[LDA] Cs2Hg3Ge2S8 (P-1), neutral H interstitial, 30-atom cell: theoretical width of the largest electronic gap close to EF = 1.639 eV, theoretical occupied-unoccupied gap = 0.000 eV